DFT results

r2SCAN meta-GGA gives KNpO2(NO3)3 in C2/c, no. 15 a stiffness matrix element C46 of -1.5 GPa.
r²SCAN+U predicts that Bi3FeMo2O12 in C2/c, no. 15 has a stiffness matrix element C44 of 36.1 GPa, a stiffness matrix element C55 of 28.3 GPa, a stiffness matrix element C66 of 36.4 GPa, a stiffness matrix element C15 of -15.1 GPa, a stiffness matrix element C25 of 3.0 GPa and a stiffness matrix element C35 of 7.0 GPa.
r2SCAN meta-GGA gives MnPd6Zn5 in Cmmm, no. 65 a stiffness matrix element C44 of 91.2 GPa, a stiffness matrix element C55 of 83.7 GPa and a stiffness matrix element C66 of 74.2 GPa.
r2SCAN meta-GGA predicts that Ta6Mo5Co in Immm, no. 71 has a stiffness matrix element C11 of 364 GPa, a stiffness matrix element C12 of 146 GPa, a stiffness matrix element C13 of 191 GPa, a stiffness matrix element C22 of 404 GPa, a stiffness matrix element C23 of 144 GPa and a stiffness matrix element C33 of 359 GPa.
r2SCAN meta-GGA gives Y3Fe6Co2Ni in R-3m a stiffness matrix element C11 of 181 GPa, a stiffness matrix element C12 of 69.8 GPa, a stiffness matrix element C13 of 75.8 GPa, a stiffness matrix element C33 of 215 GPa, a stiffness matrix element C44 of 55.1 GPa and a stiffness matrix element C14 of 9.2 GPa.
r2SCAN meta-GGA predicts that CaY4Se5 in R-3m, no. 166 has a stiffness matrix element C11 of 119 GPa, a stiffness matrix element C12 of 45.7 GPa, a stiffness matrix element C13 of 57.4 GPa, a stiffness matrix element C33 of 111 GPa, a stiffness matrix element C44 of 59.7 GPa and a stiffness matrix element C14 of 28.4 GPa.
r²SCAN+rVV10 predicts that C5H8N2O in P-1, no. 2 has a stiffness matrix element C45 of -0.6 GPa, a stiffness matrix element C46 of 0.1 GPa and a stiffness matrix element C56 of 2.1 GPa.
r2SCAN meta-GGA gives Ca2SiO4 in C2/c, no. 15 a stiffness matrix element C46 of -6.2 GPa.